DFT results

At the r²SCAN level, the (110) face of potassium chloride (KCl) (thickness t = 6.6 Å) shows a mean nearest-neighbor separation of 3.098 Å, a geometric slab thickness excluding atomic radii of 4.360 Å and a shortest nearest-neighbor distance of 3.083 Å.
According to SevenNet-l3i5 (machine-learned potential), hexagonal lanthana(001) surface (thickness t = 18.1 Å) has a surface energy σ of 0.63 J/m^2.